Calculated properties

PbI2(0001) [4H polytype] on a TiO2(112) [I41/amd] substrate / r2SCAN+rVV10 / ideal work of separation (W_sep): 0.189 J m-2 / shortest interfacial contact distance: 3.28 Å / interface dipole potential: -0.232 eV
LiCl(100) on a CuGaS2(101) substrate, lattice match 2 / r2SCAN+rVV10 / ideal work of separation (W_sep): 0.206 J m-2 / shortest interfacial contact distance: 2.44 Å / interface dipole potential: -0.847 eV
BaZnOS(010) on a KMgF3(100) substrate / r2SCAN+rVV10 / ideal work of separation (W_sep): 0.434 J m-2 / shortest interfacial contact distance: 2.64 Å / interface dipole potential: 0.473 eV
SrS(100) on a TiNiSn(100) substrate / r2SCAN+rVV10 / ideal work of separation (W_sep): 1.45 J m-2 / shortest interfacial contact distance: 2.42 Å / interface dipole potential: -2.28 eV
MgO2H2(0001) on a KBr(110) substrate / r2SCAN+rVV10 / ideal work of separation (W_sep): 0.364 J m-2 / shortest interfacial contact distance: 2.36 Å / interface dipole potential: -1.15 eV
Fd-3m ZnRh2O4(110) on P-4m2 InGaAs2(100) [zincblende (110)] / r2SCAN+rVV10 / ideal work of separation (W_sep): 2.41 J m-2 / shortest interfacial contact distance: 1.83 Å / interface dipole potential: 0.478 eV
TiO2(100) [P42/mnm] on an As2SO6(001) substrate / r2SCAN+rVV10 / ideal work of separation (W_sep): 0.375 J m-2 / shortest interfacial contact distance: 2.25 Å / interface dipole potential: 0.892 eV
Ar(100) on a BaGeO3(001) substrate / r2SCAN+rVV10 / ideal work of separation (W_sep): 0.137 J m-2 / shortest interfacial contact distance: 3.54 Å / interface dipole potential: -0.117 eV